indium zinc oxide (amorphous, 5 In per 1 Zn), hydroxyl's O at interstitial H (charge +1) by r²SCAN with half a core hole (remark: such values missed their lab check; a learned potential made the glass; some sites include a lasting rearrangement of the glass) -> centroid of the O K-edge absorption (over 528 to 548 eV, with 1 eV broadening, calibrated to ZnO's measured peak, mean over 28 sites) 539.80 eV, centroid of the O K-edge absorption (over 528 to 548 eV, with 1 eV broadening, calibrated to ZnO's measured peak, lowest of 28 sites) 539.33 eV, centroid of the O K-edge absorption (over 528 to 548 eV, with 1 eV broadening, calibrated to ZnO's measured peak, highest of 28 sites) 540.14 eV, scatter (1σ) of the centroid of the O K-edge absorption (over 28 sites) 0.20 eV, centroid of the O K-edge absorption (over 528 to 548 eV, with 1 eV broadening, calibrated to ZnO's measured peak, mean over the 6 sites where it's bonded to 2 In and 1 Zn) 539.82 eV, centroid of the O K-edge absorption (over 528 to 548 eV, with 1 eV broadening, calibrated to ZnO's measured peak, mean over the 17 sites where it's bonded to 3 In) 539.78 eV
amorphous oxide with a metal composition of In:Ga:Zn = 1:4:1, O atom (of those within 4 Å) whose 1s level changes most at an O vacancy (charge +2) by LAK with a full core hole on r²SCAN geometries (remark: such values missed their lab check; a learned potential made the glass; most sites include a lasting rearrangement of the glass) -> centroid of the O K-edge absorption (over 528 to 548 eV, with 1 eV broadening, calibrated to ZnO's measured peak, highest of 34 sites) 539.21 eV, scatter (1σ) of the centroid of the O K-edge absorption (over 34 sites) 0.30 eV, centroid of the O K-edge absorption (over 528 to 548 eV, with 1 eV broadening, calibrated to ZnO's measured peak, mean over the 4 sites where it's bonded to 2 Ga and 1 Zn) 538.67 eV, centroid of the O K-edge absorption (over 528 to 548 eV, with 1 eV broadening, calibrated to ZnO's measured peak, mean over the 11 sites where it's bonded to 3 Ga) 538.75 eV, centroid of the O K-edge absorption (over 528 to 548 eV, with 1 eV broadening, calibrated to ZnO's measured peak, mean over the 3 sites where it's bonded to 1 Ga and 2 Zn) 538.60 eV, centroid of the O K-edge absorption (over 528 to 548 eV, with 1 eV broadening, calibrated to ZnO's measured peak, mean over the 3 sites where it's bonded to 2 In and 2 Ga) 538.48 eV
amorphous form of InGaZnO4, hydroxyl's O at interstitial H (charge +1) by LAK with a full core hole on r²SCAN geometries (remark: such values missed their lab check; a learned potential made the glass; some sites aren't minima in HSE06; some sites include a lasting rearrangement of the glass) -> centroid of the O K-edge absorption (over 528 to 548 eV, with 1 eV broadening, calibrated to ZnO's measured peak, mean over the 4 sites where it's bonded to 2 In) 539.40 eV, centroid of the O K-edge absorption (over 528 to 548 eV, with 1 eV broadening, calibrated to ZnO's measured peak, mean over the 7 sites where it's bonded to 2 In and 1 Ga) 539.35 eV
amorphous In-Ga-Zn oxide (In:Ga:Zn = 5:1:6), random O atom, defect-free by r²SCAN with half a core hole (remark: such values missed their lab check; a learned potential made the glass) -> centroid of the O K-edge absorption (over 528 to 548 eV, with 1 eV broadening, calibrated to ZnO's measured peak, mean over 56 sites) 538.58 eV, centroid of the O K-edge absorption (over 528 to 548 eV, with 1 eV broadening, calibrated to ZnO's measured peak, lowest of 56 sites) 537.95 eV, centroid of the O K-edge absorption (over 528 to 548 eV, with 1 eV broadening, calibrated to ZnO's measured peak, highest of 56 sites) 539.10 eV, scatter (1σ) of the centroid of the O K-edge absorption (over 56 sites) 0.27 eV, centroid of the O K-edge absorption (over 528 to 548 eV, with 1 eV broadening, calibrated to ZnO's measured peak, mean over the 3 sites where it's bonded to 2 In and 1 Zn) 538.50 eV, centroid of the O K-edge absorption (over 528 to 548 eV, with 1 eV broadening, calibrated to ZnO's measured peak, mean over the 11 sites where it's bonded to 2 In and 2 Zn) 538.45 eV